First-principles data

* C dangling bond (three Si back bonds) near the interface of SiO₂ with the polar faces of 4H-SiC, 0.9 Å into the 4H-SiC from interface 2, the C face, (000-1), of 4H-SiC against SiO2, Fermi level at the VBM of 4H-SiC, against H2 molecules: HSE (remark: one site in one model; not checked against measurements) formation energy from the H-passivated site (charge +1) 2.30 eV, formation energy from the H-passivated site (charge 0) 2.16 eV, formation energy from the H-passivated site (charge -1) 4.03 eV
* Sc–Br pair (neutral atoms, isolated), lowest electronic state found, the interaction energy over the bare nuclei's repulsion: scalar-relativistic r2SCAN (remark: not checked against measurements) screening function (0.25 Å apart) 0.188, screening function (0.3 Å apart) 0.147, screening function (0.35 Å apart) 0.119, screening function (0.4 Å apart) 0.0967, screening function (0.45 Å apart) 0.0763, screening function (0.5 Å apart) 0.0610